At the r²SCAN+SOC level, a (101)-oriented surface of Y-Ag-Zn compound Y3AgZn2 (space group P4/mmm) (10.1 Å film) shows a vacuum work function of 3.36 eV.
At the MS1 level, ordered Ge0.2Si0.8 (space group I4_1/amd) shows a theoretical minimum direct band gap of 1.001 eV.
At the r²SCAN level, a (010)-oriented surface of LiSrAs (lithium strontium arsenide) (space group Pnma) (9.0 Å film) shows a CBM depth below vacuum of 1.80 eV.
At the PBEsol+D3(BJ) level, a (010)-oriented surface of ordered Cd0.8Hg0.2S0.8Se0.2 (space group Imm2) (6.3 Å film) shows an IP of 5.46 eV.